First-principles data

Q: What does rev-vdW-DF2 give for Ir_4 cluster on α-cristobalite SiO₂(101) with 4.9 single silanols per nm² (no chemical reaction with the support) (remark: the same calculation in r2SCAN+rVV10 missed its lab check; may include a change of the surface itself; rests on an intact structure that is metastable against reacting with the surface; the flat form isn't level)?
A: The energy of the heaped or upright form less the flat-lying form is -0.23 eV.

Q: What does RPBE give for a 4-atom Zn cluster on bare TiN(111), ending in Ti (unreacted with the surface) (remark: the same calculation in r2SCAN+rVV10 missed its lab check; a larger cell may hold a lower, longer shape; the program warned about an electronic state; the slab's magnetism may be an artefact)?
A: The energy of the heaped or upright form less the flat-lying form is 0.78 eV.

Q: What does PBEsol give for a 6-atom Mo cluster on bare α-Al2O3(0001) (unreacted with the surface) (remark: the same calculation in r2SCAN+rVV10 missed its lab check; the flat form isn't level)?
A: The energy of the heaped or upright form less the flat-lying form is -0.18 eV.

Q: What does PBEsol give for a 5-atom Al nanocluster on the CH₃-capped Si(111) surface, one CH₃ per top Si atom (no chemical reaction with the support) (remark: the same calculation in r2SCAN+rVV10 missed its lab check; may include a change of the surface itself)?
A: The energy of the heaped or upright form less the flat-lying form is -0.06 eV.